Simulation summary

Task: estimate the DFT (r2SCAN) result for Na2LaCeSn2 (P-6m2).
Answer: La 5d electron count per atom (filled states) 2.2, La 5d-band center vs. EF (occupied states) -1.65 eV, La 4f electron count per atom (filled states) 0.1, La 4f-band center vs. EF (occupied states) -1.06 eV, Ce 5d electron count per atom (filled states) 2.1 and Ce 5d-band center vs. EF (occupied states) -1.58 eV

Q: What does hybrid DFT (HSE06) give for antifluorite K₂Te?
A: The computed bandgap energy is 3.00 eV.

Task: estimate the DFT (r2SCAN) result for monoclinic Sc₂RuGe₂ (C2/m).
Answer: NN Ru–Ge separation 2.39 Å and NN Sc–Ge separation 2.76 Å

Q: What does DFT (r2SCAN) give for tetragonal CaY₄Al₅ (P4/mmm)?
A: The interband imaginary permittivity ε″ at 0.5 eV is 24, the interband imaginary permittivity ε″ at 0.75 eV is 13, the interband imaginary permittivity ε″ at 1 eV is 19, the interband imaginary permittivity ε″ at 1.25 eV is 21, the interband imaginary permittivity ε″ at 1.5 eV is 36 and the interband imaginary permittivity ε″ at 2 eV is 29.

Task: estimate the DFT (r2SCAN) result for tetragonal La₂NiPt₄Sb₃ (P4̄m2).
Answer: atomic volume 21.6 Å³/atom

Q: What does r²SCAN+rVV10 give for monoclinic Tl₂PaU₂S₆ (C2/m)?
A: The atomic volume is 29.0 Å³/atom.

Q: What does DFT (r2SCAN) give for tetragonal Ti₃RuCu₂ (P4/mmm)?
A: The saturation magnetization is 0.17 T and the spin polarization at the Fermi level is -10 %.

Task: estimate the DFT (r2SCAN) result for trigonal Ta₂Ni₄Zn₃ (P3̄m1) (remark: metallic, and in good metals electrons carry most of the heat).
Answer: ratio of bulk to shear moduli (K/G) 4.39, speed of longitudinal sound waves 4.70 km/s, S-wave velocity VS 1.96 km/s, mean sound velocity vm 2.22 km/s, T_Debye 282 K and minimum lattice contribution to the thermal conductivity 0.87 W/(m·K)

Q: What does r²SCAN+U shifted to the HSE06 gap give for Li2CoF4 (C2/m)?
A: The direct optical absorption onset E_onset at 1 μm⁻¹ is 6.54 eV, the computed energy difference ΔE (absorption onset minus band gap) is 1.61 eV, the direct optical absorption onset E_onset at 10 μm⁻¹ is 8.08 eV, the absorption coefficient at 589 nm from direct transitions is 0.00 per μm and the ideal solar cell efficiency η (thickness L = 0.5 μm, direct absorption) is 0.0 %.

Task: estimate the r²SCAN shifted to the HSE06 gap result for tetragonal AgReO₄ (I4₁/a).
Answer: direct optical absorption onset E_onset at 1 μm⁻¹ 3.75 eV, computed energy difference ΔE (absorption onset minus band gap) 0.14 eV, direct optical absorption onset E_onset at 10 μm⁻¹ 4.05 eV, absorption coefficient at 589 nm from direct transitions 0.00 per μm and ideal solar cell efficiency η (thickness L = 0.5 μm, direct absorption) 0.4 %

Task: estimate the r²SCAN+U result for monoclinic KCr(CO₃)(PO₄) (P2₁).
Answer: mean Bader charge on potassium atoms 0.91 e, mean Bader charge on chromium atoms 2.16 e, mean Bader charge on carbon atoms 2.33 e, mean Bader charge on phosphorus atoms 3.90 e and mean Bader charge on oxygen atoms -1.33 e

Task: estimate the DFT (r2SCAN) result for Fe5Pt3 (Cmmm) (remark: metallic, and in good metals electrons carry most of the heat).
Answer: electronic contribution to the thermal conductivity (WF law, PBEsol, 300 K) 130 W/(m·K), ratio of bulk to shear moduli (K/G) 3.83, speed of longitudinal sound waves 4.52 km/s, S-wave velocity VS 1.99 km/s, mean sound velocity vm 2.25 km/s, T_Debye 281 K and minimum lattice contribution to the thermal conductivity 0.83 W/(m·K)

Q: What does DFT (r2SCAN) give for TiRhCu (Pnma)?
A: The ħω_p is 3.11 eV, the rms band velocity at the Fermi level is 2.95 ×10⁵ m/s, the figure of merit ρ0λ is 16.6 ×10⁻¹⁶ Ω m², the lowest Drude plasma frequency is 2.87 eV, the largest intraband plasma frequency is 3.25 eV and the resistivity × MFP along the best axis is 15.2 ×10⁻¹⁶ Ω m².

Task: estimate the DFT (r2SCAN) result for tetragonal TiCo₄Ge₆ (I4̄2m).
Answer: real part ε1 of the complex permittivity for 633 nm light 9.9 and imaginary part of the dielectric constant at a wavelength of 633 nm 21

Q: What does r²SCAN+rVV10 shifted to the HSE06 gap give for orthorhombic AsPO₄ (Pnma)?
A: The refractive index n along [100] at λ = 589 nm is 1.81, the real part of the refractive index for E ∥ b at 589 nm is 1.85 and the nc(589 nm) is 1.80.

Task: estimate the DFT (r2SCAN) result for the 99Ru Mössbauer spectrum of orthorhombic Y₆Co₂Ru (Immm).
Answer: site-averaged isomer shift δIS (rel. to Ru metal) -0.05 mm/s

Task: estimate the DFT (r2SCAN) result for orthorhombic V₅MoRh₂ (Amm2).
Answer: zz component of the Mo electric-field-gradient tensor in its principal axis system 3.68 ×10²¹ V/m², asymmetry parameter η of the Mo EFG tensor 0.53, magnitude of CQ(Mo) 1.96 MHz and highest Mo NQR frequency 0.559 MHz

Q: What does r²SCAN+rVV10 give for rhombohedral BiScSe₂ (R3̄m)?
A: The DOS at EF with SOC is 0.18 per eV per atom.

Q: What does DFT (r2SCAN) give for tetragonal La₂Pd₄AuAl₃ (P4̄m2)?
A: The NN Pd–Al separation is 2.49 Å, the NN Pd–Au separation is 2.72 Å and the NN La–Pd separation is 3.20 Å.

Task: estimate the r²SCAN+rVV10 result for monoclinic Zn₃PI₃ (Pm).
Answer: mean Bader charge on zinc atoms 0.72 e, mean Bader charge on phosphorus atoms -0.86 e and mean Bader charge on iodine atoms -0.44 e

Task: estimate the DFT (r2SCAN) result for Sr3Rh2Cu (R-3c).
Answer: real part ε1 of the complex permittivity for 633 nm light 0.22 and imaginary part of the dielectric constant at a wavelength of 633 nm 11

Task: estimate the r²SCAN+rVV10 result for ScI4 (P-1).
Answer: energy above the convex hull 57 meV atom⁻¹, atomization energy per atom 3.10 eV atom⁻¹, crystal density 4.30 g cm⁻³ and formation energy per atom including spin-orbit coupling -1.079 eV atom⁻¹

Q: What does DFT (r2SCAN) give for tetragonal Sc₃Cu₂Cd (P4/mmm)?
A: The zz component of the Cu electric-field-gradient tensor in its principal axis system is 0.76 ×10²¹ V/m², the asymmetry parameter η of the Cu EFG tensor is 0.00, the magnitude of CQ(Cu) is 4.04 MHz, the highest Cu NQR frequency is 2.02 MHz, the zz component of the Cd electric-field-gradient tensor in its principal axis system is -3.78 ×10²¹ V/m² and the asymmetry parameter η of the Cd EFG tensor is 0.00.

Q: What does DFT (r2SCAN) give for Sc3MgO (Pmmm)?
A: The zz component of the Mg electric-field-gradient tensor in its principal axis system is 1.52 ×10²¹ V/m², the asymmetry parameter η of the Mg EFG tensor is 0.39, the magnitude of CQ(Mg) is 7.30 MHz, the highest Mg NQR frequency is 2.13 MHz, the zz component of the O electric-field-gradient tensor in its principal axis system is -2.44 ×10²¹ V/m² and the asymmetry parameter η of the O EFG tensor is 0.31.